When FeCdAgF6 (P321, #150) is calculated with r²SCAN, the net magnetization is 0.56 μ_B/atom.
When CoIr2Ru3 (P-3m1, #164) (uniaxial strain ∥ [0001]: -0.75%) is calculated with PW91, the net magnetization is 0.22 μ_B/atom.
We ran GGA-PBEsol on CoRu (Cmmm, #65) and found that its net magnetization is 1.06 μ_B/atom.
When CrKP2O7 (C2, #5) (fixed KCrAs2O7 cell) is calculated with GGA-PBE, the net magnetization is 0.27 μ_B/atom.
We ran GGA-PBEsol on MgCeRu2O6 (R32) (at 2 GPa) and found that its net magnetization is 0.19 μ_B/atom.
When FeCo3 (P4/mmm, #123) is calculated with GGA-PBEsol (remark: not the ground state), the net magnetization is 0.99 μ_B/atom.
We ran RPBE on ordered MnSb0.5As0.5 (P-6m2, #187) and found that its net magnetization is 1.63 μ_B/atom.
We ran vdW-DF on Ni5Co4Fe2Mn (Pmmm, #47) (uniaxial strain ∥ [001]: +1.2%) and found that its net magnetization is 1.37 μ_B/atom.